Simulation summary

GaN, Be_Ga-V_Ga associate, charge -2, spin 1, about C1 symmetry, nucleus: Ga with 4 N at 1.92 to 1.96 Å, 5.23 Å from the atom with the most spin; DD-PBE0 on HSE06 geometries; ⁶⁹Ga quadrupole coupling constant 12.6 MHz; site spin magnetisation (Voronoi-cell integration) -0.004 electrons